| compound | symmetry | functional | remark | average electron effective mass [m0] |
|---|---|---|---|---|
| monoclinic CoAgSeS | Cm | MVS | - | 0.37 |
| rhombohedral cadmium aluminum oxide Cd2Al2O5 | R3m | PBEsol | - | 0.21 |
| orthorhombic PSF3 | Pmn21 | r2SCAN+D3(BJ) | - | 0.62 |
| tetragonal ZnSr2Se2F2 | P-4m2 | WC | - | 0.26 |
| trigonal ordered HfS0.25Se1.75 | P3m1 | r2SCAN | - | 0.50 |
| monoclinic sodium hafnium zirconium nitride NaHfZrN3 | C2/m | PBEsol | doubtful | 0.66 |
| tetragonal ordered Ba0.8Sr0.2O | I4/m | PBEsol | doubtful | 0.51 |
| LaBiO2Te | I4mm | PBEsol | - | 0.17 |
| rhombohedral sodium iridium selenide NaIrSe2 | R3m | r2SCAN | - | 0.30 |
| Pb4CdS4Se | R3m | r2SCAN+rVV10 | doubtful | 0.18 |
| K4SeS5 | Cm | PBEsol | - | 0.56 |
| orthorhombic B3As2N | Cmc21 | PBEsol | - | 0.36 |
| tetragonal copper zirconium telluride Cu4ZrTe4 | I-42m | r2SCAN+SOC | - | 0.63 |
| Zn2SiO4 | P-3m1 | vdW-DF-cx | - | 0.32 |
| orthorhombic NbRb2SeI2Br3 | Fmm2 | r2SCAN | doubtful | 1.30 |
| tetragonal Cs2POF5 | I4mm | LDA | - | 0.64 |
| Cu2TiF6 | P-31m | TASK | doubtful | 5.16 |
| rhombohedral TiSn2SiO6 | R3 | rVV10 | doubtful | 1.31 |
| Y2InSbTe6 | Cm | r2SCAN+D3(BJ) | - | 0.36 |
| KNaCdSnS4 | I-4 | LDA | - | 0.26 |
| orthorhombic Ga3Al2N4P | Imm2 | r2SCAN | - | 0.23 |
| AgIn4AlTe8 | P-42m | mBEEF | - | 0.14 |
| Tl2SeI4 | I4/mmm | LDA (VWN) | - | 0.43 |
| orthorhombic ordered PbS0.75Se0.25 | Pmmn | PBEsol | - | 0.38 |